Relaxed structures from a DFT study of K on Al's site in Al4Sb3As (P-43m)

They can include metastable forms and reference structures, such as a clean host or a free molecule. Learned potentials proposed many of the starting structures, and made any amorphous part.

A periodic cell (Al23As6KSb18, charge -1, net moment 1 μB), relaxed in HSE06:
48
Lattice="-6.0351 -6.0351 6.0351 -6.0351 6.0351 6.0351 -6.0351 0 -12.0703" pbc="T T T"
Sb -9.034 0.053 -9.062
Al -7.469 1.628 -7.563
Al -10.524 -1.421 -7.42
As -6.09 0.114 -6.078
As -12.05 0.024 -6.015
Sb -9.087 3.092 -6.029
Sb -9.07 -2.979 -5.89
K -10.731 -5.498 -4.732
Al -4.61 1.495 -4.665
Al -7.487 -1.374 -4.629
Al -10.614 1.492 -4.581
Al -13.441 -1.435 -4.491
Sb -3.083 0.073 -3.105
Sb -12.07 3.087 -3.052
Sb -11.909 -2.99 -3.04
Sb -6.023 -2.947 -3.037
Sb -9.042 0.054 -3.014
Sb -15.031 0.044 -2.946
Al -10.648 -1.376 -1.451
Al -4.544 -1.428 -1.477
Al -7.483 1.494 -1.461
Al -13.54 1.621 -1.38
Al -10.684 4.617 -1.382
Al -7.316 -4.442 -1.275
As -6.035 -0.003 -0.056
Sb -9.047 -2.923 0.019
As -12.057 0.1 0.007
Sb -9.068 3.033 0.02
Al -1.58 -1.503 1.396
Al -13.447 -1.421 1.414
Al -4.563 1.401 1.366
Al -7.446 -1.412 1.478
Al -10.613 1.467 1.501
Al -7.502 4.593 1.485
Sb -6.025 2.921 2.912
Sb -12.029 -2.983 3.025
Sb -9.026 0.027 3.05
Sb -5.99 -2.955 3.06
Sb -14.657 -0.242 3.466
Al -4.633 4.527 4.449
Al -7.553 -4.529 4.503
Al -10.581 -1.425 4.628
Al -7.459 1.48 4.62
As -6.655 5.492 5.407
Sb -9.158 2.932 6.048
Sb -9.01 -2.975 6.077
As -12.027 -0.014 6.131
Al -10.627 1.412 7.585

A periodic cell (Al23As6KSb18, charge +3, net moment 1 μB), relaxed in HSE06:
48
Lattice="-6.0351 -6.0351 6.0351 -6.0351 6.0351 6.0351 -6.0351 0 -12.0703" pbc="T T T"
Sb -8.912 -0.141 -8.79
Al -7.348 1.618 -7.505
Sb -8.78 -2.294 -6.702
Sb -9.009 3.063 -6.037
As -6.029 0.209 -5.914
Al -7.513 -1.247 -4.596
Al -10.516 1.424 -4.647
Al -13.51 -1.513 -4.435
Sb -11.882 -3.135 -3.191
Sb -11.995 2.997 -3.154
Sb -6.18 -3.049 -3.126
Sb -3.016 -0.107 -3.021
Sb -15.108 0.002 -2.943
Sb -9.114 0.007 -2.95
Al -13.46 1.512 -1.594
Al -10.755 -1.49 -1.496
Al -4.693 -1.486 -1.504
Al -7.412 1.43 -1.516
Al -11.021 4.694 -1.423
Sb -8.882 3.211 -0.175
Sb -9.052 -2.962 -0.077
As -6.06 -0.033 -0.012
As -12.148 0.065 0.012
K -15.703 1.088 1.098
Al -10.416 -4.563 1.449
Al -7.552 -1.416 1.408
Al -10.675 1.515 1.378
Al -13.388 -1.596 1.518
Al -4.653 1.356 1.472
Al -7.355 4.615 1.488
Sb -11.88 -3.087 3.041
Sb -6.173 -3.027 2.976
Sb -9.084 0.071 2.963
Sb -6.038 2.926 3.054
Sb -14.738 -0.662 3.724
Al -7.623 -4.557 4.567
Al -10.581 -1.425 4.643
Al -7.593 1.493 4.62
Al -4.601 4.531 4.572
Al -5.077 -1.41 4.681
Al -13.422 1.419 4.758
As -6.319 5.835 5.816
Sb -9.175 3.037 6.03
Sb -9.068 -3.045 6.156
As -11.931 0.038 6.155
As -6.213 0.112 6.163
Al -7.56 4.517 7.476
Al -10.576 1.487 7.594

A periodic cell (Al23As6KSb18), relaxed in HSE06:
48
Lattice="-6.0351 -6.0351 6.0351 -6.0351 6.0351 6.0351 -6.0351 0 -12.0703" pbc="T T T"
Sb -9.047 0.058 -9.032
Al -7.478 1.541 -7.453
Sb -8.485 -2.57 -6.428
As -5.957 0.126 -6.063
As -12.085 -0.025 -5.95
Sb -9.063 3.046 -5.944
K -10.799 -4.449 -5.59
Al -10.604 1.428 -4.558
Al -7.281 -1.291 -4.503
Al -13.464 -1.519 -4.426
Sb -3.127 -0.03 -3.097
Sb -9.052 -0.021 -2.989
Sb -12.028 3.051 -2.981
Sb -11.959 -3.053 -2.92
Sb -15.123 -0.037 -2.947
Al -10.536 4.711 -1.491
Al -10.614 -1.459 -1.373
Al -4.581 -1.477 -1.422
Al -13.408 1.331 -1.44
Al -7.482 1.449 -1.439
Sb -8.968 -2.981 0.037
As -6.035 -0.025 -0.004
Sb -9.068 3.03 -0.024
As -12.022 -0.015 0.107
Al -10.615 -4.481 1.425
Al -4.598 1.424 1.395
Al -7.445 -1.435 1.519
Al -10.585 1.482 1.485
Al -7.51 4.552 1.465
Al -13.569 -1.368 1.579
Sb -12.076 -2.997 3.048
Sb -15.142 0.227 2.958
Sb -6.071 2.918 2.977
Sb -6.045 -3.051 3.113
Sb -9.046 -0.002 3.065
Sb -12.062 2.995 3.065
Al -7.652 -4.659 4.526
Al -10.617 -1.457 4.633
Al -4.599 -1.38 4.597
Al -13.524 1.404 4.621
Al -4.629 4.437 4.558
Al -7.489 1.43 4.652
As -6.565 5.493 5.61
Sb -9.02 -3.007 6.088
As -12.089 -0.032 6.086
Sb -9.143 2.925 6.091
Al -10.679 1.388 7.556
Al -7.596 4.484 7.554

A periodic cell (Al23As6KSb18), relaxed in HSE06:
48
Lattice="-6.0351 -6.0351 6.0351 -6.0351 6.0351 6.0351 -6.0351 0 -12.0703" pbc="T T T"
Sb -9.049 0.087 -9.033
Al -7.422 1.563 -7.487
Sb -8.539 -2.542 -6.368
As -5.945 0.116 -6.054
Sb -9.025 3.024 -5.968
As -12.094 -0.01 -5.948
K -10.77 -4.517 -5.555
Al -10.582 1.436 -4.573
Al -7.29 -1.268 -4.486
Al -13.476 -1.487 -4.41
Sb -3.119 -0.047 -3.085
Sb -11.93 -3.018 -2.984
Sb -9.055 -0.011 -2.976
Sb -11.995 3.014 -2.994
Sb -6.029 3.015 -2.977
Sb -15.128 0.005 -2.932
Al -10.529 4.689 -1.491
Al -4.607 -1.48 -1.424
Al -10.631 -1.449 -1.38
Al -13.406 1.387 -1.43
Al -7.489 1.447 -1.431
Sb -8.974 -2.982 0.022
As -6.038 -0.02 0.014
Sb -9.071 3.023 -0.014
As -12.045 -0.008 0.103
Al -10.598 -4.483 1.426
Al -4.584 1.434 1.394
Al -7.461 -1.443 1.514
Al -10.602 1.48 1.483
Al -7.51 4.549 1.453
Al -13.558 -1.394 1.591
Sb -15.14 0.176 2.954
Sb -6.082 2.913 2.978
Sb -6.032 -3.04 3.108
Sb -9.059 -0.003 3.054
Sb -12.074 2.995 3.062
Al -7.658 -4.621 4.516
Al -4.593 4.412 4.54
Al -10.619 -1.458 4.623
Al -4.603 -1.35 4.598
Al -13.54 1.387 4.603
Al -7.5 1.412 4.644
As -6.586 5.468 5.612
Sb -9.022 -2.986 6.096
As -12.084 -0.032 6.081
Sb -9.142 2.928 6.073
Al -10.685 1.392 7.553
Al -7.623 4.439 7.604

A periodic cell (Al23As6KSb18, charge +2), relaxed in DD-RSH-CAM:
48
Lattice="-6.0351 -6.0351 6.0351 -6.0351 6.0351 6.0351 -6.0351 0 -12.0703" pbc="T T T"
Sb -8.902 -0.155 -8.846
Al -7.373 1.626 -7.532
Sb -8.79 -2.293 -6.743
Sb -9.053 3.071 -6.083
As -12.091 -6.002 -6.003
As -6.052 0.207 -5.933
Al -10.531 1.438 -4.651
Al -7.539 -1.254 -4.616
Al -13.523 -1.53 -4.433
Sb -11.863 -3.123 -3.184
Sb -12.058 3 -3.186
Sb -6.203 -3.049 -3.124
Sb -3.022 -0.103 -3.018
Sb -9.136 -0.001 -2.952
Al -13.507 1.49 -1.625
Al -10.804 -1.47 -1.476
Al -4.7 -1.492 -1.507
Al -7.426 1.419 -1.519
Al -11.052 4.666 -1.436
Sb -8.913 3.179 -0.161
Sb -9.075 -2.963 -0.083
As -6.071 -0.042 -0.011
As -12.18 0.079 0.02
K -15.527 1.244 1.236
Al -10.432 -4.579 1.447
Al -7.551 -1.443 1.416
Al -10.688 1.515 1.382
Al -13.429 -1.613 1.493
Al -4.646 1.351 1.468
Al -7.374 4.588 1.493
Sb -11.902 -3.083 3.034
Sb -6.208 -3.065 3.002
Sb -9.097 0.054 2.96
Sb -6.025 2.919 3.056
Sb -14.757 -0.693 3.718
Al -7.535 -4.704 4.643
Al -5.083 -1.386 4.64
Al -7.604 1.495 4.609
Al -4.738 4.596 4.642
Al -10.579 -1.451 4.657
Al -13.445 1.401 4.752
Sb -9.177 3.041 6.033
Sb -9.037 -3.091 6.125
As -11.946 0.02 6.155
As -6.227 0.106 6.159
Al -7.495 4.597 7.339
Al -10.582 1.491 7.595
Sb -9.126 -0.05 9.127

A periodic cell (Al23As6KSb18, charge +1, net moment 1 μB), relaxed in DD-RSH-CAM:
48
Lattice="-6.0351 -6.0351 6.0351 -6.0351 6.0351 6.0351 -6.0351 0 -12.0703" pbc="T T T"
Sb -8.867 -0.134 -8.893
Al -7.307 1.598 -7.553
Sb -8.708 -2.221 -6.816
Sb -9.02 3.029 -6.12
As -5.942 0.157 -6.026
K -9.576 -4.668 -5.053
Al -7.448 -1.228 -4.655
Al -10.521 1.434 -4.658
Al -13.518 -1.527 -4.427
Sb -11.831 -3.101 -3.192
Sb -11.952 3.061 -3.179
Sb -6.164 -3.014 -3.107
Sb -3.054 -0.057 -3.006
Sb -9.09 -0.011 -2.992
Sb -5.997 2.995 -2.975
Sb -15.142 -0.025 -2.938
Al -13.423 1.522 -1.674
Al -4.703 -1.463 -1.487
Al -10.761 -1.447 -1.489
Al -7.526 1.461 -1.447
Al -10.725 4.523 -1.336
Sb -9.103 -2.95 -0.03
As -6.108 -0.034 0.006
As -0.047 -0.023 -0.005
As -12.139 0.09 -0.006
Sb -9.09 2.964 0.07
Al -13.46 -1.525 1.414
Al -10.52 -4.544 1.483
Al -7.571 -1.436 1.461
Al -4.684 1.328 1.507
Al -10.659 1.402 1.519
Al -7.495 4.539 1.485
Sb -6.198 -3.069 3.015
Sb -9.124 -0.058 3.107
Sb -6.068 2.931 3.055
Sb -14.748 -0.413 3.459
Al -7.546 -4.699 4.648
Al -5.053 -1.396 4.65
Al -7.621 1.49 4.629
Al -4.713 4.564 4.624
Al -10.641 -1.521 4.733
Al -13.465 1.488 4.712
As -12.055 -0.006 6.149
Sb -9.208 3.027 6.055
Sb -9.051 -3.13 6.183
As -6.217 0.101 6.155
Al -7.477 4.547 7.342
Al -10.633 1.441 7.58

A periodic cell (Al23As6KSb18, net moment 2 μB), relaxed in DD-RSH-CAM:
48
Lattice="-6.0351 -6.0351 6.0351 -6.0351 6.0351 6.0351 -6.0351 0 -12.0703" pbc="T T T"
Al -7.528 1.319 -7.379
Sb -8.53 -2.637 -6.461
As -12.049 -0.052 -6.012
As -5.903 0.019 -6.039
Sb -9.052 3.001 -5.983
K -11.017 -3.792 -4.95
Al -10.61 1.407 -4.573
Al -4.551 1.506 -4.588
Al -7.306 -1.377 -4.536
Sb -3.061 -0.048 -3.077
Sb -9.042 -0.054 -3.023
Sb -12.026 3 -3.02
Sb -6.043 3.002 -3.003
Sb -12.503 -2.607 -2.479
Al -13.391 1.31 -1.483
Al -10.508 4.627 -1.534
Al -4.561 -1.487 -1.437
Al -7.468 1.403 -1.444
Al -10.537 -1.381 -1.274
Sb -8.958 -3.049 0.015
As -6.012 -0.046 -0.003
Sb -9.044 2.993 -0.033
As -12.033 0.017 0.141
Al -4.575 1.433 1.391
Al -7.485 4.528 1.44
Al -7.448 -1.467 1.483
Al -10.587 1.505 1.506
Al -13.58 -1.407 1.558
Sb -2.976 -0.011 2.937
Sb -15.189 0.182 2.9
Sb -9.052 -0.033 3.024
Sb -6.043 2.917 2.973
Sb -6.063 -3.081 3.076
Sb -12.071 2.983 3.087
Al -4.58 -1.413 4.5
Al -7.493 -4.784 4.573
Al -10.606 -1.488 4.601
Al -13.534 1.318 4.569
Al -7.48 1.393 4.593
Al -4.649 4.46 4.577
As -6.126 5.804 5.949
Sb -8.992 -3.077 6
Sb -9.094 2.913 6.042
As -12.063 -0.058 6.059
Al -7.499 4.462 7.427
Al -7.581 -1.4 7.498
Al -10.675 1.421 7.5
Sb -9.134 -0.005 9.115

A periodic cell (Al23As6KSb18, charge -1, net moment 1 μB), relaxed in DD-RSH-CAM:
48
Lattice="-6.0351 -6.0351 6.0351 -6.0351 6.0351 6.0351 -6.0351 0 -12.0703" pbc="T T T"
Sb -9.043 0.059 -9.044
Al -7.421 1.575 -7.529
Sb -8.55 -2.52 -6.359
As -5.962 0.127 -6.076
As -12.104 0.007 -5.952
Sb -9.019 3.037 -5.995
K -10.675 -4.621 -5.585
Al -10.578 1.454 -4.588
Al -7.29 -1.257 -4.483
Al -13.473 -1.478 -4.41
Sb -3.116 -0.008 -3.081
Sb -11.884 -3.039 -3.041
Sb -9.053 0.009 -2.973
Sb -12 3.027 -3.001
Sb -15.134 -0.009 -2.916
Al -10.539 4.675 -1.473
Al -4.57 -1.488 -1.421
Al -10.65 -1.445 -1.401
Al -13.417 1.415 -1.441
Al -7.48 1.46 -1.421
Sb -8.989 -2.967 0.018
As -6.036 -0.038 -0.007
Sb -9.078 3.015 0.01
As -12.062 -0.008 0.092
Al -10.605 -4.5 1.413
Al -4.587 1.411 1.382
Al -7.457 -1.438 1.519
Al -10.614 1.459 1.488
Al -7.517 4.545 1.489
Al -13.57 -1.391 1.587
Sb -12.06 -3.013 3.047
Sb -15.137 0.172 2.992
Sb -6.051 2.902 2.962
Sb -6.05 -3.038 3.121
Sb -9.056 0.002 3.072
Sb -12.071 2.998 3.065
Al -7.628 -4.654 4.563
Al -10.623 -1.458 4.64
Al -4.617 -1.348 4.605
Al -13.533 1.397 4.624
Al -4.649 4.434 4.561
Al -7.501 1.457 4.653
As -6.606 5.457 5.59
Sb -9.021 -2.986 6.099
As -12.105 -0.043 6.097
Sb -9.16 2.914 6.123
Al -10.701 1.376 7.565
Al -7.587 4.47 7.556

A periodic cell (Al23As6KSb18, charge -2), relaxed in DD-RSH-CAM:
48
Lattice="-6.0351 -6.0351 6.0351 -6.0351 6.0351 6.0351 -6.0351 0 -12.0703" pbc="T T T"
Sb -8.99 0.059 -9.072
Al -7.426 1.619 -7.53
Al -10.476 -1.407 -7.417
As -6.017 0.095 -6.093
As -12.032 0.009 -6.004
Sb -9.034 3.069 -5.982
Sb -8.994 -2.909 -5.886
K -11.062 -5.116 -5.065
Al -7.409 -1.342 -4.603
Al -10.597 1.483 -4.567
Al -13.434 -1.416 -4.447
Sb -3.092 0.041 -3.118
Sb -6.034 -2.977 -2.992
Sb -11.893 -2.924 -2.973
Sb -9.018 0.041 -2.994
Sb -12.024 3.061 -3.001
Sb -15.053 0.051 -2.92
Al -4.532 -1.464 -1.459
Al -10.623 -1.342 -1.374
Al -7.461 1.491 -1.438
Al -10.533 4.657 -1.447
Al -13.513 1.603 -1.346
Sb -9 -2.943 0.014
As -6.012 -0.024 -0.043
Sb -9.072 3.002 0.036
As -12.078 0.075 0.08
Al -10.634 -4.523 1.367
Al -4.533 1.386 1.358
Al -7.433 -1.428 1.496
Al -10.616 1.466 1.522
Al -7.494 4.553 1.482
Al -13.529 -1.364 1.569
Sb -5.994 2.896 2.917
Sb -12.023 -2.997 3.028
Sb -5.977 -2.964 3.094
Sb -9.017 0.014 3.068
Sb -15.009 0.12 3.13
Al -7.564 -4.581 4.495
Al -4.594 4.475 4.494
Al -10.579 -1.45 4.636
Al -7.442 1.466 4.633
Al -13.451 1.458 4.671
As -6.768 5.307 5.3
Sb -8.974 -2.977 6.091
As -12.056 -0.037 6.11
Sb -9.152 2.897 6.082
Al -7.572 4.474 7.473
Al -10.667 1.38 7.584

A periodic cell (Al23As6KSb18, charge -1, net moment 1 μB), relaxed in DD-RSH-CAM:
48
Lattice="-6.0351 -6.0351 6.0351 -6.0351 6.0351 6.0351 -6.0351 0 -12.0703" pbc="T T T"
Sb -9.034 0.055 -9.06
Al -7.465 1.631 -7.565
Al -10.522 -1.422 -7.416
As -6.093 0.116 -6.079
As -12.05 0.022 -6.015
Sb -9.086 3.091 -6.029
Sb -9.079 -2.986 -5.877
K -10.732 -5.51 -4.734
Al -4.611 1.494 -4.666
Al -7.488 -1.373 -4.631
Al -10.615 1.49 -4.582
Al -13.437 -1.436 -4.488
Sb -3.081 0.074 -3.104
Sb -12.07 3.085 -3.052
Sb -11.897 -2.998 -3.05
Sb -6.025 -2.946 -3.039
Sb -9.042 0.053 -3.014
Sb -15.027 0.046 -2.944
Al -10.651 -1.376 -1.452
Al -4.545 -1.428 -1.477
Al -7.483 1.494 -1.461
Al -13.541 1.624 -1.375
Al -10.684 4.622 -1.385
Al -7.316 -4.442 -1.275
As -6.035 -0.003 -0.058
Sb -9.049 -2.922 0.017
As -12.057 0.1 0.006
Sb -9.07 3.034 0.019
Al -1.579 -1.502 1.399
Al -13.45 -1.417 1.414
Al -4.563 1.4 1.364
Al -7.446 -1.411 1.476
Al -10.615 1.466 1.501
Al -7.502 4.593 1.483
Sb -6.024 2.921 2.913
Sb -12.029 -2.982 3.023
Sb -5.987 -2.953 3.06
Sb -9.025 0.028 3.051
Sb -14.661 -0.236 3.463
Al -7.551 -4.526 4.505
Al -4.63 4.528 4.45
Al -10.583 -1.424 4.629
Al -7.457 1.48 4.622
As -6.658 5.488 5.404
Sb -9.158 2.932 6.049
Sb -9.009 -2.972 6.08
As -12.027 -0.013 6.132
Al -10.627 1.41 7.586

A periodic cell (Al23As6KSb18, charge +3, net moment 1 μB), relaxed in DD-RSH-CAM:
48
Lattice="-6.0351 -6.0351 6.0351 -6.0351 6.0351 6.0351 -6.0351 0 -12.0703" pbc="T T T"
Sb -8.919 -0.137 -8.786
Al -7.349 1.613 -7.505
Sb -8.776 -2.293 -6.71
Sb -9.008 3.062 -6.036
As -6.028 0.211 -5.912
Al -7.512 -1.25 -4.6
Al -10.515 1.421 -4.649
Al -13.508 -1.522 -4.445
Sb -11.887 -3.152 -3.204
Sb -11.994 2.993 -3.156
Sb -6.184 -3.053 -3.127
Sb -3.014 -0.108 -3.012
Sb -9.119 -0.003 -2.951
Sb -15.102 -0.005 -2.949
Al -13.459 1.509 -1.593
Al -10.763 -1.502 -1.503
Al -4.701 -1.484 -1.502
Al -7.417 1.426 -1.515
Al -11.025 4.686 -1.417
Sb -8.89 3.201 -0.168
Sb -9.056 -2.964 -0.087
As -6.062 -0.028 -0.007
As -12.141 0.063 0.006
K -15.668 1.108 1.114
Al -10.414 -4.561 1.45
Al -7.556 -1.42 1.403
Al -10.672 1.516 1.374
Al -13.388 -1.59 1.511
Al -4.654 1.36 1.483
Al -7.359 4.617 1.483
Sb -11.889 -3.089 3.037
Sb -6.172 -3.028 2.969
Sb -9.084 0.067 2.961
Sb -6.043 2.94 3.062
Sb -14.739 -0.672 3.724
Al -7.618 -4.551 4.573
Al -10.589 -1.426 4.637
Al -7.591 1.491 4.619
Al -4.6 4.547 4.586
Al -5.081 -1.409 4.679
Al -13.422 1.415 4.757
As -6.304 5.863 5.843
Sb -9.169 3.044 6.024
Sb -9.077 -3.041 6.153
As -11.927 0.039 6.154
As -6.216 0.112 6.165
Al -7.558 4.525 7.482
Al -10.568 1.491 7.593

A periodic cell (Al23As6KSb18), relaxed in DD-RSH-CAM:
48
Lattice="-6.0351 -6.0351 6.0351 -6.0351 6.0351 6.0351 -6.0351 0 -12.0703" pbc="T T T"
Sb -9.051 0.06 -9.031
Al -10.634 -1.382 -7.469
Al -7.477 1.538 -7.453
Sb -8.485 -2.57 -6.425
As -5.956 0.128 -6.061
As -12.085 -0.026 -5.949
Sb -9.06 3.047 -5.944
K -10.802 -4.449 -5.598
Al -10.604 1.427 -4.56
Al -7.28 -1.29 -4.503
Al -13.458 -1.521 -4.425
Sb -3.128 -0.03 -3.098
Sb -9.053 -0.023 -2.99
Sb -12.025 3.046 -2.98
Sb -11.95 -3.062 -2.922
Sb -15.121 -0.039 -2.948
Al -10.539 4.714 -1.492
Al -10.613 -1.459 -1.371
Al -4.581 -1.477 -1.422
Al -13.408 1.33 -1.438
Al -7.483 1.448 -1.439
Sb -8.964 -2.981 0.036
As -6.035 -0.025 -0.004
Sb -9.069 3.032 -0.026
As -12.022 -0.016 0.107
Al -10.615 -4.478 1.423
Al -4.599 1.425 1.393
Al -7.443 -1.434 1.52
Al -10.586 1.482 1.483
Al -7.509 4.552 1.465
Al -13.572 -1.362 1.58
Sb -12.079 -2.995 3.047
Sb -15.153 0.238 2.952
Sb -6.071 2.917 2.978
Sb -6.044 -3.052 3.113
Sb -9.046 0 3.065
Sb -12.063 2.994 3.066
Al -7.652 -4.659 4.526
Al -10.617 -1.456 4.634
Al -13.525 1.401 4.62
Al -4.628 4.438 4.559
Al -7.489 1.429 4.654
As -6.569 5.489 5.609
Sb -9.018 -3.005 6.089
As -12.09 -0.032 6.085
Sb -9.141 2.927 6.093
Al -10.679 1.387 7.555
Al -7.595 4.484 7.561

A periodic cell (Al23As6KSb18), relaxed in DD-RSH-CAM:
48
Lattice="-6.0351 -6.0351 6.0351 -6.0351 6.0351 6.0351 -6.0351 0 -12.0703" pbc="T T T"
Sb -9.053 0.088 -9.031
Al -7.423 1.559 -7.485
Sb -8.531 -2.54 -6.376
As -5.944 0.118 -6.052
Sb -9.022 3.027 -5.966
As -12.095 -0.011 -5.946
K -10.773 -4.506 -5.579
Al -10.58 1.434 -4.575
Al -7.289 -1.269 -4.486
Al -13.47 -1.491 -4.409
Sb -3.12 -0.046 -3.086
Sb -11.922 -3.031 -2.987
Sb -9.056 -0.014 -2.975
Sb -11.992 3.013 -2.992
Sb -6.032 3.018 -2.977
Sb -15.127 -0.001 -2.931
Al -10.53 4.697 -1.493
Al -10.631 -1.453 -1.378
Al -4.607 -1.48 -1.423
Al -13.407 1.38 -1.428
Al -7.489 1.446 -1.43
Sb -8.97 -2.982 0.022
As -6.038 -0.021 0.013
Sb -9.074 3.025 -0.017
As -12.044 -0.012 0.104
Al -10.599 -4.479 1.427
Al -4.587 1.435 1.392
Al -7.457 -1.44 1.516
Al -10.602 1.48 1.481
Al -7.511 4.548 1.454
Al -13.561 -1.387 1.594
Sb -15.154 0.193 2.942
Sb -6.083 2.913 2.98
Sb -6.031 -3.043 3.11
Sb -9.059 -0.002 3.054
Sb -12.076 2.992 3.063
Al -7.656 -4.625 4.52
Al -4.596 4.415 4.546
Al -10.62 -1.457 4.625
Al -4.605 -1.354 4.603
Al -13.542 1.382 4.602
Al -7.499 1.412 4.648
As -6.588 5.466 5.613
Sb -9.02 -2.986 6.097
As -12.086 -0.032 6.081
Sb -9.141 2.93 6.077
Al -10.684 1.39 7.553
Al -7.619 4.444 7.608

A periodic cell (Al23As6KSb18, charge -1, net moment 1 μB), relaxed in HSE06:
48
Lattice="-6.0351 -6.0351 6.0351 -6.0351 6.0351 6.0351 -6.0351 0 -12.0703" pbc="T T T"
Al -7.481 1.617 -7.573
Al -10.534 -1.431 -7.427
As -6.098 0.101 -6.087
As -12.058 0.016 -6.021
Sb -9.096 3.078 -6.032
Sb -9.094 -2.997 -5.894
Al -4.603 1.466 -4.673
K -10.664 -5.512 -4.615
Al -7.504 -1.391 -4.642
Al -10.624 1.476 -4.584
Al -13.455 -1.442 -4.5
Sb -3.082 0.045 -3.107
Sb -12.08 3.076 -3.057
Sb -11.925 -2.992 -3.047
Sb -6.044 -2.963 -3.043
Sb -15.04 0.036 -2.951
Sb -9.05 0.036 -3.018
Al -10.662 -1.386 -1.454
Al -4.56 -1.442 -1.483
Al -7.491 1.482 -1.468
Al -13.553 1.611 -1.383
Al -10.692 4.588 -1.374
As -6.044 -0.013 -0.06
Sb -9.06 -2.946 0
As -12.066 0.093 0.008
Sb -9.079 3.004 0.03
Al -13.441 -1.451 1.404
Al -1.576 -1.501 1.378
Al -4.573 1.398 1.366
Al -7.462 -1.428 1.461
Al -10.622 1.444 1.514
Al -7.502 4.579 1.474
Sb -6.028 2.921 2.918
Sb -12.021 -3.015 3.014
Sb -6.001 -2.959 3.049
Sb -3.007 0.04 2.997
Sb -9.029 0.007 3.051
Sb -14.608 -0.339 3.513
Al -7.562 -4.537 4.491
Al -4.644 4.533 4.459
Al -10.593 -1.438 4.625
Al -7.464 1.471 4.614
Al -13.356 1.565 4.756
As -6.575 5.58 5.483
Sb -9.158 2.931 6.039
Sb -9.019 -2.987 6.07
As -12.018 -0.014 6.139
Al -10.621 1.415 7.588

A periodic cell (Al23As6KSb18, charge -1, net moment 1 μB), relaxed in DD-RSH-CAM:
48
Lattice="-6.0351 -6.0351 6.0351 -6.0351 6.0351 6.0351 -6.0351 0 -12.0703" pbc="T T T"
Al -7.476 1.621 -7.576
Al -10.533 -1.432 -7.421
As -6.102 0.102 -6.087
As -12.058 0.015 -6.02
Sb -9.095 3.079 -6.032
Sb -9.106 -3.008 -5.878
Al -4.606 1.464 -4.674
K -10.669 -5.542 -4.62
Al -7.506 -1.391 -4.644
Al -10.625 1.476 -4.584
Al -13.45 -1.444 -4.499
Sb -11.91 -3.003 -3.059
Sb -3.08 0.05 -3.105
Sb -12.08 3.077 -3.056
Sb -6.043 -2.961 -3.046
Sb -9.05 0.038 -3.018
Sb -15.032 0.036 -2.949
Al -10.664 -1.387 -1.457
Al -4.56 -1.44 -1.484
Al -7.491 1.485 -1.468
Al -13.554 1.615 -1.377
Al -10.693 4.594 -1.376
As -6.045 -0.012 -0.062
Sb -9.062 -2.944 0
As -12.066 0.093 0.005
Sb -9.081 3.007 0.029
Al -1.577 -1.499 1.381
Al -13.443 -1.445 1.404
Al -4.574 1.395 1.365
Al -7.461 -1.426 1.46
Al -10.623 1.443 1.512
Al -7.502 4.581 1.473
Sb -6.027 2.922 2.916
Sb -12.021 -3.012 3.013
Sb -5.997 -2.957 3.049
Sb -3.007 0.041 3.001
Sb -9.028 0.008 3.052
Sb -14.607 -0.335 3.514
Al -7.56 -4.529 4.493
Al -4.641 4.535 4.457
Al -10.594 -1.436 4.627
Al -7.462 1.473 4.615
Al -13.355 1.569 4.757
As -6.587 5.57 5.471
Sb -9.159 2.931 6.04
Sb -9.02 -2.985 6.073
As -12.019 -0.013 6.139
Al -10.619 1.412 7.589

A periodic cell (Al23As6KSb18, charge -1, atomic moments summing to 0.5 μB), relaxed in r2SCAN+rVV10:
48
Lattice="-6.0351 -6.0351 6.0351 -6.0351 6.0351 6.0351 -6.0351 0 -12.0703" pbc="T T T"
Al -7.477 1.617 -7.572
Al -10.534 -1.436 -7.417
As -6.102 0.098 -6.09
As -12.056 0.016 -6.02
Sb -9.095 3.085 -6.031
Sb -9.106 -3.017 -5.877
Al -4.613 1.467 -4.681
K -10.665 -5.549 -4.617
Al -7.507 -1.391 -4.647
Al -10.627 1.477 -4.587
Al -13.444 -1.447 -4.501
Sb -11.908 -3.012 -3.059
Sb -3.088 0.05 -3.112
Sb -12.08 3.083 -3.058
Sb -6.045 -2.96 -3.047
Sb -15.032 0.034 -2.951
Sb -9.05 0.037 -3.02
Al -10.665 -1.387 -1.458
Al -4.564 -1.438 -1.484
Al -7.487 1.479 -1.466
Al -13.55 1.611 -1.377
Al -10.686 4.6 -1.379
As -6.043 -0.013 -0.061
Sb -9.06 -2.942 0.001
As -12.064 0.091 0.005
Sb -9.08 3.003 0.026
Al -1.575 -1.497 1.37
Al -13.443 -1.437 1.41
Al -4.574 1.392 1.365
Al -7.459 -1.423 1.459
Al -10.626 1.443 1.508
Al -7.503 4.58 1.47
Sb -6.032 2.918 2.915
Sb -12.022 -3.014 3.014
Sb -5.999 -2.958 3.048
Sb -3.006 0.036 3
Sb -9.031 0.007 3.05
Sb -14.616 -0.309 3.505
Al -7.563 -4.535 4.489
Al -4.647 4.536 4.457
Al -10.594 -1.437 4.63
Al -7.463 1.465 4.618
Al -13.35 1.569 4.763
As -6.572 5.591 5.481
Sb -9.162 2.929 6.037
Sb -9.018 -2.989 6.073
As -12.017 -0.017 6.142
Al -10.621 1.409 7.587
